First-principles data

1. CaCu₄In in F4̄3m, monocrystalline, zero surface specularity, mean over crystallographic orientations: RPBE + a Boltzmann size-effect model (remark: not checked against measurements; its bulk resistivity comes from a calculation that missed its lab check) thin-film resistivity at 295 K (5 nm thick) 27.4 μΩ cm, thin-film resistivity at 295 K (10 nm thick) 21.3 μΩ cm, thin-film resistivity at 295 K (20 nm thick) 18.1 μΩ cm, thin-film resistivity at 295 K (50 nm thick) 16.3 μΩ cm
2. FeB-type TiSi in Pnma, averaged over orientations, single crystal with fully diffuse surfaces: PBEsol + a Boltzmann size-effect model (remark: not checked against measurements; its bulk resistivity comes from a calculation that missed its lab check) thin-film resistivity at 295 K (5 nm thick) 46.2 μΩ cm, thin-film resistivity at 295 K (10 nm thick) 33.4 μΩ cm, thin-film resistivity at 295 K (20 nm thick) 26.3 μΩ cm, thin-film resistivity at 295 K (50 nm thick) 21.9 μΩ cm
3. LuGe₂ in Cmcm, single-crystalline, (110) top surface, in-plane current with I ⟂ [001], specularity parameter p = 0 at all surfaces: r2SCAN + a Boltzmann size-effect model (remark: not checked against measurements; its bulk resistivity comes from a calculation that missed its lab check) thin-film resistivity at 295 K (5 nm thick) 68.0 μΩ cm, thin-film resistivity at 295 K (10 nm thick) 56.0 μΩ cm, thin-film resistivity at 295 K (20 nm thick) 50.0 μΩ cm
4. Li₂RhGa in F4̄3m, monocrystalline, zero surface specularity, mean over crystallographic orientations: r2SCAN + a Boltzmann size-effect model (remark: not checked against measurements; its bulk resistivity comes from a calculation that missed its lab check) thin-film resistivity at 295 K (5 nm thick) 16.9 μΩ cm, thin-film resistivity at 295 K (10 nm thick) 12.6 μΩ cm, thin-film resistivity at 295 K (20 nm thick) 10.3 μΩ cm, thin-film resistivity at 295 K (50 nm thick) 8.94 μΩ cm
5. Heusler Cu₂ZrAl in Fm3̄m, single-crystalline, (111) top surface, in-plane current with I ⟂ [101̄], specularity parameter p = 0 at all surfaces: r2SCAN + a Boltzmann size-effect model (remark: not checked against measurements; its bulk resistivity comes from a calculation that missed its lab check) thin-film resistivity at 295 K (5 nm thick) 31.5 μΩ cm, thin-film resistivity at 295 K (10 nm thick) 23.8 μΩ cm, thin-film resistivity at 295 K (20 nm thick) 20.0 μΩ cm
6. ScGe2 in Cmcm, (111) top surface, current along [10-1], single crystal with fully diffuse surfaces: r2SCAN + a Boltzmann size-effect model (remark: not checked against measurements; its bulk resistivity comes from a calculation that missed its lab check) thin-film resistivity at 295 K (5 nm thick) 25.3 μΩ cm, thin-film resistivity at 295 K (10 nm thick) 20.8 μΩ cm, thin-film resistivity at 295 K (20 nm thick) 18.5 μΩ cm
7. C15 ZrMo2 in Fd-3m, (110) top surface, current in that plane and perpendicular to [1-10], single crystal with fully diffuse surfaces: r2SCAN + a Boltzmann size-effect model (remark: not checked against measurements; its bulk resistivity comes from a calculation that missed its lab check) thin-film resistivity at 295 K (5 nm thick) 26.3 μΩ cm, thin-film resistivity at 295 K (10 nm thick) 19.6 μΩ cm, thin-film resistivity at 295 K (20 nm thick) 16.1 μΩ cm
8. B2 ScAl in Pm3̄m, (001) single crystal, transport along [100], fully diffuse surface scattering (p = 0): r2SCAN + a Boltzmann size-effect model (remark: not checked against measurements; its bulk resistivity comes from a calculation that missed its lab check) thin-film resistivity at 295 K (5 nm thick) 30.7 μΩ cm, thin-film resistivity at 295 K (10 nm thick) 23.0 μΩ cm, thin-film resistivity at 295 K (20 nm thick) 18.7 μΩ cm
9. NbS in P6̄m2, monocrystalline, zero surface specularity, mean over crystallographic orientations: PBEsol + a Boltzmann size-effect model (remark: not checked against measurements; its bulk resistivity comes from a calculation that missed its lab check) thin-film resistivity at 295 K (5 nm thick) 25.1 μΩ cm, thin-film resistivity at 295 K (10 nm thick) 20.9 μΩ cm, thin-film resistivity at 295 K (20 nm thick) 18.8 μΩ cm, thin-film resistivity at 295 K (50 nm thick) 17.6 μΩ cm
10. D022 TaPd₃ in I4/mmm, (111) single crystal, transport along [11̄0], fully diffuse surface scattering (p = 0): r2SCAN + a Boltzmann size-effect model (remark: not checked against measurements; its bulk resistivity comes from a calculation that missed its lab check) thin-film resistivity at 295 K (5 nm thick) 25.0 μΩ cm, thin-film resistivity at 295 K (10 nm thick) 17.4 μΩ cm, thin-film resistivity at 295 K (20 nm thick) 13.1 μΩ cm
11. AlB2-type TaB₂, monocrystalline, zero surface specularity, mean over crystallographic orientations: RPBE + a Boltzmann size-effect model (remark: not checked against measurements; its bulk resistivity comes from a calculation that missed its lab check) thin-film resistivity at 295 K (5 nm thick) 17.6 μΩ cm, thin-film resistivity at 295 K (10 nm thick) 14.6 μΩ cm, thin-film resistivity at 295 K (20 nm thick) 13.1 μΩ cm, thin-film resistivity at 295 K (50 nm thick) 12.3 μΩ cm
12. α-LiBi, single-crystalline, (001) top surface, in-plane current with I ⟂ [100], specularity parameter p = 0 at all surfaces: r2SCAN + a Boltzmann size-effect model (remark: not checked against measurements; its bulk resistivity comes from a calculation that missed its lab check) thin-film resistivity at 295 K (5 nm thick) 11.9 μΩ cm, thin-film resistivity at 295 K (10 nm thick) 10.9 μΩ cm, thin-film resistivity at 295 K (20 nm thick) 10.4 μΩ cm
13. HfMo₂ in Fd3̄m, monocrystalline, zero surface specularity, mean over crystallographic orientations: RPBE + a Boltzmann size-effect model (remark: not checked against measurements; its bulk resistivity comes from a calculation that missed its lab check) thin-film resistivity at 295 K (5 nm thick) 24.3 μΩ cm, thin-film resistivity at 295 K (10 nm thick) 18.7 μΩ cm, thin-film resistivity at 295 K (20 nm thick) 15.6 μΩ cm, thin-film resistivity at 295 K (50 nm thick) 13.8 μΩ cm
14. LuIr₃B₂ in P6/mmm, single-crystalline, (0001) top surface, in-plane current with I ⟂ [112̄0], specularity parameter p = 0 at all surfaces: RPBE + a Boltzmann size-effect model (remark: not checked against measurements; its bulk resistivity comes from a calculation that missed its lab check; the phonons aren't converged; the lattice has imaginary phonons at 295 K in one or more functionals) thin-film resistivity at 295 K (5 nm thick) 142 μΩ cm, thin-film resistivity at 295 K (10 nm thick) 129 μΩ cm, thin-film resistivity at 295 K (20 nm thick) 122 μΩ cm
15. TiN, single-crystalline, (110) top surface, in-plane current with I ⟂ [11̄0], specularity parameter p = 0 at all surfaces: r2SCAN + a Boltzmann size-effect model (remark: not checked against measurements; its bulk resistivity comes from a calculation that missed its lab check) thin-film resistivity at 295 K (5 nm thick) 20.4 μΩ cm, thin-film resistivity at 295 K (10 nm thick) 18.3 μΩ cm, thin-film resistivity at 295 K (20 nm thick) 17.3 μΩ cm
16. PdBi in P63/mmc, (11-20) top surface, current in that plane and perpendicular to [0001], single crystal with fully diffuse surfaces: r2SCAN + a Boltzmann size-effect model (remark: not checked against measurements; its bulk resistivity comes from a calculation that missed its lab check) thin-film resistivity at 295 K (5 nm thick) 21.7 μΩ cm, thin-film resistivity at 295 K (10 nm thick) 16.0 μΩ cm, thin-film resistivity at 295 K (20 nm thick) 13.1 μΩ cm
17. ScNi₂In in Fm3̄m, monocrystalline, zero surface specularity, mean over crystallographic orientations: RPBE + a Boltzmann size-effect model (remark: not checked against measurements; its bulk resistivity comes from a calculation that missed its lab check) thin-film resistivity at 295 K (5 nm thick) 25.1 μΩ cm, thin-film resistivity at 295 K (10 nm thick) 20.0 μΩ cm, thin-film resistivity at 295 K (20 nm thick) 17.4 μΩ cm, thin-film resistivity at 295 K (50 nm thick) 16.0 μΩ cm
18. LuRh₃B₂ in P6/mmm, (101̄1) single crystal, transport along [1̄21̄0], fully diffuse surface scattering (p = 0): r2SCAN + a Boltzmann size-effect model (remark: not checked against measurements; its bulk resistivity comes from a calculation that missed its lab check) thin-film resistivity at 295 K (5 nm thick) 139 μΩ cm, thin-film resistivity at 295 K (10 nm thick) 113 μΩ cm, thin-film resistivity at 295 K (20 nm thick) 100 μΩ cm
19. Ir, monocrystalline, zero surface specularity, mean over crystallographic orientations: PBEsol + a Boltzmann size-effect model thin-film resistivity at 295 K (5 nm thick) 7.77 μΩ cm, thin-film resistivity at 295 K (10 nm thick) 6.02 μΩ cm, thin-film resistivity at 295 K (20 nm thick) 5.10 μΩ cm, thin-film resistivity at 295 K (50 nm thick) 4.57 μΩ cm
20. Au in Fm-3m, (001) top surface, current along [110], single crystal with fully diffuse surfaces: r2SCAN + a Boltzmann size-effect model thin-film resistivity at 295 K (5 nm thick) 8.67 μΩ cm, thin-film resistivity at 295 K (10 nm thick) 6.25 μΩ cm, thin-film resistivity at 295 K (20 nm thick) 4.72 μΩ cm
21. cubic Laves phase Al₂Lu in Fd3̄m, (111) single crystal, transport along [101̄], fully diffuse surface scattering (p = 0): r2SCAN + a Boltzmann size-effect model (remark: not checked against measurements; its bulk resistivity comes from a calculation that missed its lab check) thin-film resistivity at 295 K (5 nm thick) 35.4 μΩ cm, thin-film resistivity at 295 K (10 nm thick) 27.9 μΩ cm, thin-film resistivity at 295 K (20 nm thick) 24.1 μΩ cm
22. antifluorite Rh₂P, single-crystalline, (110) top surface, in-plane current with I ⟂ [11̄0], specularity parameter p = 0 at all surfaces: r2SCAN + a Boltzmann size-effect model (remark: not checked against measurements; its bulk resistivity comes from a calculation that missed its lab check) thin-film resistivity at 295 K (5 nm thick) 10.9 μΩ cm, thin-film resistivity at 295 K (10 nm thick) 7.81 μΩ cm, thin-film resistivity at 295 K (20 nm thick) 5.97 μΩ cm
23. Heusler ScNi₂Ga, monocrystalline, zero surface specularity, mean over crystallographic orientations: RPBE + a Boltzmann size-effect model (remark: not checked against measurements; its bulk resistivity comes from a calculation that missed its lab check) thin-film resistivity at 295 K (5 nm thick) 30.8 μΩ cm, thin-film resistivity at 295 K (10 nm thick) 25.7 μΩ cm, thin-film resistivity at 295 K (20 nm thick) 23.3 μΩ cm, thin-film resistivity at 295 K (50 nm thick) 22.0 μΩ cm
24. CrB-type YSi, monocrystalline, zero surface specularity, mean over crystallographic orientations: RPBE + a Boltzmann size-effect model (remark: not checked against measurements; its bulk resistivity comes from a calculation that missed its lab check) thin-film resistivity at 295 K (5 nm thick) 78.9 μΩ cm, thin-film resistivity at 295 K (10 nm thick) 60.7 μΩ cm, thin-film resistivity at 295 K (20 nm thick) 51.2 μΩ cm, thin-film resistivity at 295 K (50 nm thick) 45.8 μΩ cm